Simulation summary

Ga₃InO₆ (space group P1̄, no. 2); r2SCAN; electron Fröhlich coupling constant 1.20; E_b (electron polaron) 83 meV; polaron effective mass m*_p (electron) 0.31 m_e; mean longitudinal optical phonon energy 68 meV
CdMgS₂ (space group P3m1, no. 156); r2SCAN; √⟨u²⟩ per Cartesian component for Mg at 298 K 0.116 Å; √⟨u²⟩ per Cartesian component for Cd at 298 K 0.128 Å; √⟨u²⟩ per Cartesian component for S at 298 K 0.112 Å
Ta₂Ga₂Cu₃CaO₁₂ (space group Pn3̄, no. 201), at 300 K; r2SCAN; phonon thermal conductivity 7.4 W/m·K; lattice thermal conductivity κ_l in the absence of isotopic disorder 7.4 W/m·K; κ_lat (grain size 100 nm) 4.5 W/m·K; lattice thermal diffusivity 2.4 mm²/s; C_V per unit volume 3.08 MJ/(m³ K); heat-capacity-weighted anharmonic phonon linewidth as a percentage of frequency 1.6
W (space group Im3̄m, no. 229), at 600 K; r2SCAN; force from third-order IFCs as % of that from second-order IFCs at classical thermal displacements 11; percent 4-phonon contribution to τ⁻¹ of heat-carrying phonons 23; coherence contribution to lattice thermal conductivity in percent 0.00
LaBiOS2 (space group P4/nmm); r2SCAN + spin-orbit coupling (remark: The undoped crystal's own electrons and holes change the coefficient by 10 μV/K or more up to 10¹⁸ per cm³ at 600 K and up to 10¹⁹ at 900 K, and the second set's often at heavier doping and lower temperature too. Those values, of which some even have their sign reversed, hang on the gap, and on giving electrons and holes the same relaxation time. r2SCAN usually makes a gap too narrow. HSE06 gives these bands a gap of 0.68 eV); intrinsic a-axis thermopower at room temperature -202 μV K⁻¹; intrinsic a-axis thermopower at 600 K -135 μV K⁻¹; intrinsic a-axis thermopower at 900 K -129 μV K⁻¹; Seebeck coefficient along c at zero doping and T = 300 K 728 μV K⁻¹; Seebeck coefficient along c at zero doping and T = 600 K 541 μV K⁻¹; Seebeck coefficient along c at zero doping and T = 900 K 571 μV K⁻¹
Sn₂Zn₂As₃P (space group C2, no. 5); r2SCAN+rVV10; phonon free energy F_ph(50 K) 32 meV per atom; phonon free energy F_ph(100 K) 27 meV per atom; phonon free energy F_ph(200 K) 8 meV per atom; phonon free energy F_ph(298 K) -23 meV per atom; phonon free energy F_ph(600 K) -159 meV per atom; phonon free energy F_ph(1000 K) -398 meV per atom
GaMgYS₄ (space group Imma, no. 74), at 600 K; r2SCAN; phonon thermal conductivity 2.9 W/m·K; lattice thermal conductivity κ_l in the absence of isotopic disorder 2.9 W/m·K; κ_lat (grain size 100 nm) 2.0 W/m·K; lattice thermal diffusivity 1.5 mm²/s; C_V per unit volume 1.87 MJ/(m³ K); heat-capacity-weighted anharmonic phonon linewidth as a percentage of frequency 4.5
Ba3Tb2O5Cl2 (space group I4/mmm), electrons; r2SCAN + spin-orbit coupling; thermoelectric power (TEP) at 900 K with doping of 1e+18 per cubic centimetre -591 μV K⁻¹; thermoelectric power (TEP) at 900 K with doping of 1e+19 per cubic centimetre -394 μV K⁻¹; thermoelectric power (TEP) at 900 K with doping of 1e+20 per cubic centimetre -203 μV K⁻¹; thermoelectric power (TEP) at 900 K with doping of 1e+21 per cubic centimetre -68 μV K⁻¹